Calculated properties

Q: What does LDA+U give for Sr2ZrTiO6 (#99)?
A: The calculated E_gap is 2.36 eV.

Q: What does r2SCAN meta-GGA give for YPt2Ga2 (#139) (-4.5% isotropic strain within the (110) plane)?
A: The density of states within about 0.2 eV of the Fermi energy is 0.459 states/eV per atom.

Q: What does DFT (PBEsol) give for alpha-Bi2O3 (P21/c) (+1.5% biaxial strain in the (010) plane)?
A: The orientationally averaged effective hole mass (harmonic average) is 1.227 m_0, the strain energy per atom is 2.818 meV atom⁻¹ and the average in-plane stress (tensile positive) is 2.006 GPa.

Task: estimate the DFT (PBEsol) result for PtPdSi2 (#11) (-2% isotropic strain within the (010) plane).
Answer: density of states within about 0.2 eV of the Fermi energy 0.212 states/eV per atom, strain energy per atom 8.140 meV atom⁻¹ and average in-plane stress (tensile positive) -4.662 GPa